Zr substituting for La (9-fold site) in La4NiGa3 (space group Pmm2) (1 in 16) was studied in r2SCAN, where its mean density of states in a window of roughly ±0.4 eV centred on EF equals 0.882 states/eV per atom.
Within HSE06, intermetallic Ta2VFe(110) (space group No. 123) (d_slab = 6.5 Å) (remark: doubtful) is found to have a work function Φ of 4.6 eV.
CaBiS2Br (space group No. 12) was studied in MACE-MPA-0 (machine-learned potential), where its mean atomic volume equals 28 Å^3/atom.
intermetallic Au2Ag3Cu2(100) (space group No. 65) (d_slab = 10.2 Å) was studied in r2SCAN, where its avg. NN distance rNN equals 2.621 angstrom, its film thickness t from the outermost nuclear positions equals 8.297 angstrom and its closest atom–atom distance equals 2.423 angstrom.